Calculations on Ba2ZnSi2O7(001) surface in C2/c (outermost layer O, subsurface Ba and SiO, from the bulk band edges) with r2SCAN meta-GGA yield a valence band maximum below the vacuum level of 6.26 eV.

With r2SCAN meta-GGA, we obtain for LaBiAl2O6(130) surface in Imm2 (outermost layer a half layer of LaO, subsurface O, from the bulk band edges) a valence band maximum below the vacuum level of 5.83 eV.

With r2SCAN meta-GGA, we obtain for Ag2InBSe4(110) surface in I-4 (outermost layer AgBSe2, subsurface Se, from the bulk band edges) a valence band maximum below the vacuum level of 5.71 eV.

Calculations on Ba2Cu2HfSe5(10-1) surface in C2/m (outermost layer Cu, subsurface Se, from the bulk band edges) with r2SCAN+rVV10 yield a valence band maximum below the vacuum level of 4.63 eV.